First-principles data

Task: estimate the DFT-r2SCAN result for the (11-20) surface of V2CoNi2Si4 (P3m1) (7.5 Å film).
Answer: γ$_{surf}$ 1.7 J m-2

Task: estimate the DFT-PBEsol result for CrPd$_{5}$P (P4/mmm).
Answer: unit cell dimension a 3.872 Å and length of lattice vector c 6.751 Å

Task: estimate the GAM result for NaSrCuF6 (P312).
Answer: maximum local spin moment 1.018 μ_B

Q: What does DFT (LDA) give for a Si$_{\mathrm{P}}$ center (site 4 of 6) in In$_{6}$AlP$_{6}$As (P1) (substituted fraction x = 1/12) (remark: doubtful: it includes the strain energy of another functional's geometry)?
A: The substitution energy is 1.9 eV.